Calculated properties

non-crystalline SiO$_{2}$ with 4.1 surface OH groups per square nanometer, (cyclopentadienyl)tris(dimethylamido)hafnium adsorbed on a full inhibitor layer of butylphosphonic acid (bound by BuPO3H2 + OH* → PC4H10O3* + H2O; 3.4 per nm²), less one molecule per cell,, 1.45 nm² supercell, gas pressure 10 Pa / transition-state theory on ωB97M-V//r2SCAN+rVV10 (remark: not checked against measurements; one patch of a glass that a learned potential made; the slab has a lower form; with estimated vibrations) / log10 θ$_{eq}$ of the intact molecule at 250 °C, neglecting reactions -4.5